Mo2CrNbN4 (space group #164) | MACE-MPA-0 (machine-learned potential) | volume per atom 9.9 Å³/atom
SnCd3STe3 (space group P3m1), -0.8% biaxial strain in the (11-20) plane | HSE | perpendicular strain ε_⊥ along the (11-20) normal 0.814 %
SnZn5S3TeSe2 (space group Cm) | GGA-PBEsol | ΔE_f -0.51 eV atom⁻¹
InAl3PAs3 (space group #25), ε_[001] = -2.4%, uniaxial | PBEsol+D3 | calculated E_gap 1.20 eV
NaAlS2 (space group #166), fixed AgAlS2 cell | v2-sregTM | electron effective mass 0.29 m₀
Ca2Nb2SnGe (space group #63), ε_[010] = -0.5%, uniaxial | HSE | volume per atom 23.5 Å³/atom
CdClI (space group #11) | LDA | calculated E_gap 2.16 eV
Hf3Mn4Al (space group R-3m) | r²SCAN | c13 78.21 GPa | c33 225.6 GPa | c44 61.25 GPa | largest single-site spin moment (m_max) 3.488 μ_B | isotropic Poisson ratio (VRH) 0.305 | longitudinal sound velocity v_l (polycrystalline) 4.426 km s⁻¹
Nb5Se4 (space group #87), fixed Hf5Se4 cell | GGA-PBEsol | N(E) within ~0.2 eV of E_F 0.556 states/eV per atom | G_Hill 47.29 GPa | Young's modulus (Voigt–Reuss–Hill average) 112.7 GPa | c11 109.3 GPa | c12 46.60 GPa | c13 24.70 GPa
Ge2Sn7C (space group #44) | vdW-DF2 | N(E) within ~0.2 eV of E_F 0.261 states/eV per atom
In2AlGaSe4 (space group #1) | r²SCAN | calculated E_gap 0.49 eV
TaPtSe2Te2, ultrathin sheet | GGA-PBEsol | unit-cell parameter a 3.636 angstrom | cell length b 6.110 angstrom | nearest-neighbor distance averaged over all atoms 2.584 angstrom | thickness d from the bottommost to the topmost atom 3.715 angstrom